1. Na5Tm4Si4O16F in I-4, #82: r²SCAN rms displacement along one axis at 0 K (Na) 0.068 Å, rms displacement along one axis at 0 K (Tm) 0.030 Å, rms displacement along one axis at 0 K (Si) 0.040 Å, rms displacement along one axis at 0 K (O) 0.057 Å, rms displacement along one axis at 0 K (F) 0.061 Å
2. Mo3Al8 in C2/m, #12: r²SCAN rms displacement along one axis at 0 K (Mo) 0.031 Å, rms displacement along one axis at 0 K (Al) 0.049 Å
3. Sr3CoScO6 in R-3c, #167: r²SCAN+U rms displacement along one axis at 0 K (Sr) 0.037 Å, rms displacement along one axis at 0 K (Co) 0.034 Å, rms displacement along one axis at 0 K (Sc) 0.038 Å, rms displacement along one axis at 0 K (O) 0.055 Å
4. MgH4S2I2 in Cmm2, #35: r²SCAN+rVV10 rms displacement along one axis at 0 K (Mg) 0.066 Å, rms displacement along one axis at 0 K (H) 0.189 Å, rms displacement along one axis at 0 K (S) 0.072 Å, rms displacement along one axis at 0 K (I) 0.049 Å
5. Li4(OH)3Br in P21/m: r²SCAN rms displacement along one axis at 0 K (Li) 0.088 Å, rms displacement along one axis at 0 K (O) 0.070 Å, rms displacement along one axis at 0 K (H) 0.151 Å, rms displacement along one axis at 0 K (Br) 0.055 Å
6. CsCl-type CsBr in Pm-3m: r²SCAN+rVV10 rms displacement along one axis at 0 K (Cs) 0.050 Å, rms displacement along one axis at 0 K (Br) 0.055 Å
7. RuSbAs in Pmn21, #31: r²SCAN rms displacement along one axis at 0 K (Ru) 0.031 Å, rms displacement along one axis at 0 K (Sb) 0.032 Å, rms displacement along one axis at 0 K (As) 0.036 Å
8. BiMgO(PO4) in P21/c, #14: r²SCAN rms displacement along one axis at 0 K (Bi) 0.031 Å, rms displacement along one axis at 0 K (Mg) 0.050 Å, rms displacement along one axis at 0 K (P) 0.040 Å, rms displacement along one axis at 0 K (O) 0.058 Å
9. CrZrO4 in P2/c, #13: r²SCAN+U rms displacement along one axis at 0 K (Cr) 0.036 Å, rms displacement along one axis at 0 K (Zr) 0.033 Å, rms displacement along one axis at 0 K (O) 0.052 Å
10. triclinic RbNbO3: r²SCAN rms displacement along one axis at 0 K (Rb) 0.059 Å, rms displacement along one axis at 0 K (Nb) 0.036 Å, rms displacement along one axis at 0 K (O) 0.062 Å
11. CuBe2GaSe4 in I-42m: r²SCAN rms displacement along one axis at 0 K (Cu) 0.049 Å, rms displacement along one axis at 0 K (Be) 0.070 Å, rms displacement along one axis at 0 K (Ga) 0.042 Å, rms displacement along one axis at 0 K (Se) 0.040 Å
12. BaCu2SnSe4 in Ama2: r²SCAN+rVV10 rms displacement along one axis at 0 K (Ba) 0.042 Å, rms displacement along one axis at 0 K (Cu) 0.054 Å, rms displacement along one axis at 0 K (Sn) 0.039 Å, rms displacement along one axis at 0 K (Se) 0.044 Å
13. Y2Zn17 in R-3m, #166: r²SCAN rms displacement along one axis at 0 K (Y) 0.039 Å, rms displacement along one axis at 0 K (Zn) 0.046 Å
14. Ga2O3 in P63/mmc: r²SCAN rms displacement along one axis at 0 K (Ga) 0.037 Å, rms displacement along one axis at 0 K (O) 0.052 Å
15. SrMg2V2O8 in I41cd, #110: r²SCAN rms displacement along one axis at 0 K (Sr) 0.046 Å, rms displacement along one axis at 0 K (Mg) 0.051 Å, rms displacement along one axis at 0 K (V) 0.037 Å, rms displacement along one axis at 0 K (O) 0.059 Å
16. K2Al2Sb2O7 in P-3m1, #164: r²SCAN rms displacement along one axis at 0 K (K) 0.063 Å, rms displacement along one axis at 0 K (Al) 0.047 Å, rms displacement along one axis at 0 K (Sb) 0.038 Å, rms displacement along one axis at 0 K (O) 0.066 Å